Simulation summary

Ni5Al6 (space group Immm), +1% biaxial strain in the (001) plane; GGA-PBEsol; average volume per atom: 12.7 Å^3/atom
CrAu5 (space group C2/m), uniaxially strained by -2% along [001]; GGA-PBEsol; average volume per atom: 16.5 Å^3/atom
TiFe2Al (space group P4/mmm); r²SCAN; average volume per atom: 12.2 Å^3/atom
SbTeSe4 (space group C2/m), ordered, space group R-3m; r2SCAN+D3(BJ); average volume per atom: 27.0 Å^3/atom